amorphous mixed oxide of indium, gallium and zinc in the atomic proportions 5:1:6, In atom (neighbours O at 2.04, 2.05, 2.06 and 2.07 Å; nearest metal Zn at 3.10 Å; 4.34 Å from the defect) at an O vacancy holding one H (charge 0; as H on metal; the missing O was bonded to 1 In and 3 Zn; nearest metals Zn at 1.9 Å, Zn at 2.0 Å, In at 2.2 Å, Zn at 2.2 Å and Zn at 3.1 Å)
functional: r2SCAN meta-GGA
remark: not checked against measurements; a learned potential made the glass; it may ionize in a larger cell; this method's Ga and In couplings were 30 to 70% too small in two measured radicals; the isotropic part lacks core polarization; this form is never the stable one in HSE06
isotropic part of the ¹¹⁵In hyperfine tensor: 285 MHz
smallest-magnitude eigenvalue of the In-115 hyperfine matrix: 281 MHz
middle eigenvalue of the In-115 hyperfine matrix (ordered by magnitude): 282 MHz
principal hyperfine parameter Aii of ¹¹⁵In (largest in magnitude): 291 MHz

amorphous mixed oxide of indium, gallium and zinc in the atomic proportions 2:1:1, In atom (neighbours O at 2.08, 2.13, 2.16, 2.19 and 2.19 Å; nearest metal Zn at 3.12 Å; 4.81 Å from the defect) at an O vacancy (charge +1; the missing O was bonded to 1 In and 2 Ga; nearest metals Ga at 1.8 Å, In at 2.0 Å, Ga at 2.2 Å, Zn at 3.4 Å and In at 3.6 Å)
functional: r2SCAN meta-GGA
remark: not checked against measurements; a learned potential made the glass; this method's Ga and In couplings were 30 to 70% too small in two measured radicals; the isotropic part lacks core polarization; this form is never the stable one in HSE06
isotropic part of the ¹¹⁵In hyperfine tensor: 120 MHz
smallest-magnitude eigenvalue of the In-115 hyperfine matrix: 117 MHz
middle eigenvalue of the In-115 hyperfine matrix (ordered by magnitude): 118 MHz
principal hyperfine parameter Aii of ¹¹⁵In (largest in magnitude): 126 MHz

amorphous mixed oxide of indium, gallium and zinc in the atomic proportions 2:1:2, In atom (neighbours O at 2.14, 2.15, 2.27 and 2.30 Å; nearest metal Zn at 3.29 Å; 2.18 Å from the defect) with the most spin in its sphere at an O vacancy (charge +1; the missing O was bonded to 1 In and 3 Zn; nearest metals In at 2.2 Å, Zn at 2.2 Å, Zn at 2.3 Å, Zn at 2.5 Å and Zn at 3.7 Å)
functional: HSE06 on r2SCAN geometries
remark: not checked against measurements; a learned potential made the glass; it may ionize in a larger cell; this method's Ga and In couplings were 30 to 70% too small in two measured radicals; the isotropic part lacks core polarization; this form is never the stable one in HSE06
isotropic part of the ¹¹⁵In hyperfine tensor: 5157 MHz
smallest-magnitude eigenvalue of the In-115 hyperfine matrix: 5081 MHz
middle eigenvalue of the In-115 hyperfine matrix (ordered by magnitude): 5087 MHz
principal hyperfine parameter Aii of ¹¹⁵In (largest in magnitude): 5303 MHz

amorphous mixed oxide of indium, gallium and zinc in the atomic proportions 10:1:1, In atom (neighbours O at 2.12, 2.12, 2.14, 2.18 and 2.53 Å; H at 2.23 Å; nearest metal In at 3.37 Å; 2.23 Å from the defect) at interstitial H (charge 0; as H on metal; nearest metals Zn at 1.7 Å, In at 2.2 Å, In at 2.8 Å, In at 3.0 Å and Ga at 3.2 Å)
functional: HSE06 on r2SCAN geometries
remark: a learned potential made the glass; the structure isn't a minimum in HSE06; this method's Ga and In couplings were 30 to 70% too small in two measured radicals; the isotropic part lacks core polarization; this form is never the stable one in HSE06
isotropic part of the ¹¹⁵In hyperfine tensor: -157 MHz
smallest-magnitude eigenvalue of the In-115 hyperfine matrix: -143 MHz
middle eigenvalue of the In-115 hyperfine matrix (ordered by magnitude): -162 MHz
principal hyperfine parameter Aii of ¹¹⁵In (largest in magnitude): -166 MHz

amorphous-phase InGaZnO₄, In atom (neighbours O at 2.10, 2.14, 2.20, 2.28, 2.29 and 2.32 Å; nearest metal Zn at 3.01 Å; 3.93 Å from the defect) at an O vacancy (charge +1; the missing O was bonded to 1 In, 1 Ga and 2 Zn; nearest metals Ga at 1.9 Å, Zn at 2.3 Å, In at 2.4 Å, Zn at 2.4 Å and In at 3.6 Å)
functional: LAK on r2SCAN geometries
remark: not checked against measurements; a learned potential made the glass; it may ionize in a larger cell; the isotropic part lacks core polarization; this form is never the stable one in HSE06
isotropic part of the ¹¹⁵In hyperfine tensor: 64.8 MHz
smallest-magnitude eigenvalue of the In-115 hyperfine matrix: 62.7 MHz
middle eigenvalue of the In-115 hyperfine matrix (ordered by magnitude): 63.1 MHz
principal hyperfine parameter Aii of ¹¹⁵In (largest in magnitude): 68.4 MHz

amorphous mixed oxide of indium, gallium and zinc in the atomic proportions 3:1:2, In atom (neighbours O at 2.10, 2.11, 2.12 and 2.19 Å; nearest metal In at 2.94 Å; 2.21 Å from the defect) at an O vacancy holding one H (charge 0; as H on metal; the missing O was bonded to 3 In and 1 Ga; nearest metals In at 2.0 Å, Ga at 2.1 Å, In at 2.2 Å, In at 2.3 Å and Zn at 3.2 Å)
functional: r2SCAN meta-GGA
remark: not checked against measurements; a learned potential made the glass; it may ionize in a larger cell; this method's Ga and In couplings were 30 to 70% too small in two measured radicals; the isotropic part lacks core polarization; this form is never the stable one in HSE06
isotropic part of the ¹¹⁵In hyperfine tensor: 1947 MHz
smallest-magnitude eigenvalue of the In-115 hyperfine matrix: 1881 MHz
middle eigenvalue of the In-115 hyperfine matrix (ordered by magnitude): 1885 MHz
principal hyperfine parameter Aii of ¹¹⁵In (largest in magnitude): 2076 MHz

amorphous In-Zn-O with In:Zn = 1:1, In atom (neighbours O at 2.08, 2.10, 2.14, 2.27 and 2.32 Å; nearest metal In at 3.23 Å; 3.03 Å from the defect) at interstitial H (charge 0; as H on metal; nearest metals Zn at 1.7 Å, In at 2.1 Å, Zn at 2.4 Å, Zn at 2.9 Å and In at 3.0 Å)
functional: LAK on r2SCAN geometries
remark: a learned potential made the glass; the structure isn't a minimum in HSE06; the isotropic part lacks core polarization; this form is never the stable one in HSE06
isotropic part of the ¹¹⁵In hyperfine tensor: -51.2 MHz
smallest-magnitude eigenvalue of the In-115 hyperfine matrix: -50.1 MHz
middle eigenvalue of the In-115 hyperfine matrix (ordered by magnitude): -50.5 MHz
principal hyperfine parameter Aii of ¹¹⁵In (largest in magnitude): -53.0 MHz

amorphous In-Zn-O with In:Zn = 1:3, In atom (neighbours O at 2.02, 2.08, 2.10 and 2.12 Å; nearest metal Zn at 2.88 Å; 2.63 Å from the defect) at an O vacancy (charge +1; the missing O was bonded to 1 In and 3 Zn; nearest metals Zn at 1.9 Å, Zn at 1.9 Å, Zn at 2.5 Å, In at 2.6 Å and In at 3.3 Å)
functional: r2SCAN meta-GGA
remark: not checked against measurements; a learned potential made the glass; it may ionize in a larger cell; this method's Ga and In couplings were 30 to 70% too small in two measured radicals; the isotropic part lacks core polarization; this form is never the stable one in HSE06
isotropic part of the ¹¹⁵In hyperfine tensor: 93.0 MHz
smallest-magnitude eigenvalue of the In-115 hyperfine matrix: 92.0 MHz
middle eigenvalue of the In-115 hyperfine matrix (ordered by magnitude): 93.0 MHz
principal hyperfine parameter Aii of ¹¹⁵In (largest in magnitude): 95.0 MHz